First-principles data

CaNi2As2 (I4/mmm, tetragonal); DFT (PBE); E_form -0.67 eV/atom
NaLiTa2O6 (R32); SevenNet-l3i5+D3(BJ) (machine-learned potential); E_form -2.70 eV/atom
Al7P2As5 (R3m, rhombohedral); DFT (PBEsol); E_form -0.47 eV/atom
Ta3CP2 (R32, rhombohedral); BLYP; E_form -0.44 eV/atom